DFT results

At the BEEF-vdW level, a (110) film of AgPtScZn (t ≈ 9 Å, outermost Ag atoms replaced with Au) shows a work function of 4.37 eV.

At the GGA-PBEsol level, AsNa3PSbSr3 (P-6, no. 174) shows a formation energy of -0.83 eV per atom.